DFT results

* a-InZnO (In:Zn = 1:2), Zn atom (bonded to 4 O; 3.40 Å from the defect) at an O vacancy holding one H (charge -1; as H on metal; the missing O was bonded to 3 Zn; nearest metals Zn at 1.7 Å, Zn at 1.7 Å, Zn at 2.8 Å, Zn at 3.1 Å and In at 3.1 Å): HSE06 on r2SCAN geometries (remark: such values missed their lab check; a learned potential made the glass; it may ionize in a larger cell; metals trap two of the electrons, and in HSE06 such forms are almost never as stable as charge +1; includes a lasting rearrangement of the glass; the sign means little, as η is near 1) quadrupole coupling C_Q of ⁶⁷Zn -14.5 MHz
* bare MgO(100) surface, ordered monolayer of the thiol C10H5F17S (R-SH → RS* + H*, R = 1H,1H,2H,2H-perfluorodecyl, H* on a surface anion): BEEF-vdW on rev-vdW-DF2 geometries (remark: not checked against measurements; a small difference, which magnifies errors; at one density or more, protons moved, so the layer isn't quite the equation's product) reaction energy per added molecule (on going from 2.84 to 3.25 per nm², negative if favourable) -1.1 eV, reaction energy per added molecule (on going from 3.25 to 3.79 per nm², negative if favourable) -2.0 eV
* rutile titania in P42/mnm, no. 136, complex formed by Al incorporated on the Ti sublattice and a H interstitial, charge +1, spin 1/2, about C1 symmetry, nucleus: Ti with 6 O at 1.83 to 2.16 Å, 2.14 Å from the atom with the most spin: r2SCAN on HSE06 geometries (remark: in a test radical the isotropic part was over 25% off the all-electron value) isotropic ⁴⁷Ti hyperfine coupling a 4.00 MHz, axial ⁴⁷Ti hyperfine coupling b (A∥ = a + 2b) -0.22 MHz
* T-phase (P42/nmc) ZrO2 (101) film with 6 layers of metal ions and vacuum on both sides, indexed on a 3.6 × 3.6 × 5.2 Å cell, with 2 H2O taken up on each face, doped with 2 N for O and 1 O vacancy per 45 Å² cell, dopants in the outermost cation layer: one-shot HSE06 on r2SCAN+rVV10 orbitals and geometries (remark: the same calculation in r2SCAN+rVV10 missed its lab check) segregation energy from the film's middle (negative if favorable) -1.590 eV per N